Calculated properties

Q: What does PET-MAD-S 1.6 (machine-learned potential) give for AlZnLi2 in Fm-3m?
A: The isotropic shear modulus μ (Hill approximation) is 21.41 GPa, the Young's modulus E in the Hill approximation is 54.20 GPa, the C11 is 42.05 GPa, the C12 is 36.90 GPa, the C44 is 59.56 GPa and the polycrystalline Poisson's ratio ν (Hill average) is 0.266.

Task: estimate the PBE result for SiO2 in C222_1.
Answer: elastic Debye temperature θD 468.6 K
Experiment gives SiO2 (phase not stated) a Debye temperature of 586 K (single crystal).